Compound, Theory, Remark, Single-path hopping rate in the most favorable direction at 25 °C [s⁻¹], Single-path hopping rate in the most favorable direction at 100 °C [s⁻¹], Single-path hopping rate in the most favorable direction at 250 °C [s⁻¹], Single-path hopping rate in the most favorable direction at 400 °C [s⁻¹]
Mo monomer on Cu(100) with a quarter of the first-layer atoms replaced by Zn, transition-state theory on RPBE with r2SCAN+rVV10's prefactor, not checked against measurements; the added element's arrangement is assumed, 11000, 540000, 4.5e+07, 5.2e+08
a single Mo adatom on Ru(10-10), transition-state theory on PBEsol, the same calculation in r2SCAN+rVV10 missed its lab check on barriers, 660000, 1.5e+07, 5.2e+08, 3.8e+09